DFT results

crystal & space group & functional & formation energy [eV per atom] \\
\hline
Ga$_2$TeSe$_4$ & C2/m & rVV10 & -0.39 \\